DFT results

With r2SCAN with HSE06 band edges, we obtain for S on N's site in Ca(SCN)2 (C2/c) (in equilibrium with the phases into which the crystal would decompose) a defect formation energy at the valence band maximum (q = +1) of -0.01 eV, a defect formation energy at the valence band maximum (q = 0) of 2.24 eV, a defect formation energy at the valence band maximum (q = -1) of 4.72 eV, a defect formation energy at the valence band maximum (q = -2) of 7.92 eV and a defect formation energy at the valence band maximum (q = -3) of 12.45 eV.
With r2SCAN+rVV10, we obtain for InSe3 (P1, #1) a shortest interlayer contact of 3.47 angstrom.
Calculations on a sulfur–hydrogen defect pair (S(O)–H(i)) in monoclinic hafnium oxide with HSE06 (remark: a level of S_O–H_i may be missing) yield a complex binding energy for S(O)^2+ + H(i)^1+ ⇌ (S(O)-H(i))^3+ (isolated defects minus complex) of -0.02 eV, a complex binding energy for S(O)^0 + H(i)^1+ ⇌ (S(O)-H(i))^1+ (isolated defects minus complex) of 0.37 eV and a complex binding energy for S(O)^0 + H(i)^1- ⇌ (S(O)-H(i))^1- (isolated defects minus complex) of 0.37 eV.
With r2SCAN+rVV10, we obtain for the (100) surface of MgHg3S4 (P-43m) (ending in half a plane of Hg over 2 S, from the bulk band edges) a valence band maximum below the vacuum level of 5.91 eV.
With r²SCAN, we obtain for a V2Se(100) slab (C2/m, #12) (top layer Se, then V) a perpendicular relaxation of the outermost selenium atoms away from the slab's central plane of 0.07 angstrom.
Calculations on a substitutionally disordered alloy of Sr2V0.467Ir0.533O4 (I4/mmm, #139) with r2SCAN+U (remark: One of its two starts of the spins gave no result, and may have been far lower, so its energies are only upper limits) yield a volume per atom of 13.5 A^3/atom.
Calculations on CdPoI (C2/m, #12) with r2SCAN+rVV10 yield a calculated minimum vertical band gap in the presence of SOC of 0.95 eV.
With HSE06, we obtain for O vacancy in tetragonal BaTiO3 (P4mm) (site 1b at 0.5 0.5 0.04) (remark: further charges may be stable; By its imaginary polar vibration the perfect crystal would distort at 0 K, and these numbers are for the undistorted form) an emission linewidth at 300 K for hole capture by the +1 charge state of 0.64 eV.